r2SCAN gives Rb3NbO8 in No. 121 an elastic stiffness C11 of 77.1 GPa, an elastic stiffness C12 of 25.3 GPa, an elastic stiffness C13 of 15.9 GPa, an elastic stiffness C33 of 49.3 GPa, an elastic stiffness C44 of 10.9 GPa and an elastic stiffness C66 of 13.3 GPa.
r2SCAN gives Pd6MnGe in No. 123 a mean ε2 over 800–2500 nm (interband only, no Drude term) of 41.
HSE06 predicts that Au2Na3KP2 in No. 6 has a theoretical direct gap E_g^dir of 1.16 eV, a theoretical band gap including spin-orbit coupling of 0.87 eV and a theoretical minimum direct band gap with spin-orbit coupling of 1.09 eV.
r2SCAN predicts that YbNi2Zn3 in P6/mmm has a mean Yb Bader volume of 16.2 Å^3, a mean Ni Bader volume of 14.7 Å^3 and a mean Zn Bader volume of 14.9 Å^3.
r2SCAN gives BiMg2 in No. 139 a theoretical band-gap energy of 0.00 eV.
r2SCAN+U gives Cu3PbLi4F12 in No. 204 an energy above the convex hull of 0.0 meV/atom, a calculated density of 5.26 g/cc and a formation energy with SOC of -2.501 eV atom⁻¹.
r2SCAN gives Al3AuCuNiZr3 in No. 174 an E_f of -0.64 eV atom⁻¹.
r2SCAN gives Pd2ScLa in No. 166 a CIE 1976 lightness of 76, a CIELAB red-green coordinate a* of 5, a yellowness (b*) of 9 and a chroma in the CIE L*a*b* colour space of 10.
r2SCAN+U gives Co19Cu5O32 in No. 8 a V/N of 9.3 Å3/atom.
r2SCAN predicts that RuVTa in No. 129 has a volume-specific absorption cross-section σ_abs/V of a small sphere in H₂O (400–700 nm) of 8.1 μm²/μm³ and a volume-specific absorption cross-section σ_abs/V of a small sphere in H₂O (700–1350 nm) of 3.6 μm²/μm³.
r2SCAN gives AlAuEr in No. 62 a bare plasma frequency ω_pl of 3.65 eV, an rms band velocity at the Fermi level of 4.54 ×10⁵ m/s, a λ × ρ_0 of 18.3 ×10⁻¹⁶ Ω m², a min. plasma freq. of 2.79 eV, a highest plasma frequency ω_p in any direction of 4.66 eV and a product of resistivity and electron mean free path along the most favourable axis of 11.0 ×10⁻¹⁶ Ω m².
r2SCAN+rVV10 shifted to the HSE06 gap gives AlGaHgSe2S2 in No. 5 a theoretical absorption onset energy minus bandgap of 0.10 eV, a direct absorption onset at α = 10 μm⁻¹ of 3.29 eV, an optical absorption coefficient for vertical transitions at a wavelength of 589 nm of 0.00 per μm and a theoretical maximum power conversion efficiency of a 0.5 μm thick solar cell from direct absorption of 12.9 %.
r2SCAN gives Sr2Pd4AlGe3 in P-4m2 an elastic stiffness C11 of 140 GPa, an elastic stiffness C12 of 51.5 GPa, an elastic stiffness C13 of 81.2 GPa, an elastic stiffness C33 of 125 GPa, an elastic stiffness C44 of 43.1 GPa and an elastic stiffness C66 of 22.0 GPa.
r2SCAN predicts that L21 AlTiPd2 has a mean Pd Bader volume of 21.0 Å^3, a mean Ti Bader volume of 9.7 Å^3 and a mean Al Bader volume of 8.3 Å^3.
r2SCAN predicts that BaTa2As2 in I4/mmm has a mean Ba Bader volume of 26.1 Å^3, a mean Ta Bader volume of 18.0 Å^3 and a mean As Bader volume of 27.4 Å^3.
r2SCAN+rVV10 gives MgCs2SiS4 in No. 70 an electron effective mass along the a axis of 0.32 m0, a conduction-band effective mass along b of 0.35 m0 and an electron effective mass m_e* along the c direction of 0.44 m0.